Computed values

| Compound | Space group | Theory | K$_{HSE06}$ [GPa] | G$_{HSE06}$ [GPa] | Modulus of elasticity (HSE06) [GPa] |
|---|---|---|---|---|---|
| VCr$_2$AlO$_6$ | No. 146 | HSE06 hybrid DFT | 241 | 110 | 288 |
| RuAl$_3$O$_6$ | No. 5 | HSE06 hybrid DFT | 262 | 152 | 383 |
| RhPO4 | Cmcm | HSE06 hybrid DFT | 148 | 89 | 222 |